compound, space group, case, functional, remark, effective formation energy at 300 °C in the stoichiometric crystal [eV], apparent activation energy of defect formation at 300 °C for a 0.2 at.% Al excess [eV], apparent activation energy of defect formation at 300 °C for a 0.2 at.% Ti excess [eV]
Al2 Ti1, Cmmm, "Al interstitial, Al-Al dumbbell on Al's site, oriented about ⟨001⟩, with the a axis shorter than b", PBEsol + dilute-defect thermodynamics, not checked against measurements, 3.96, 3.59, 4.33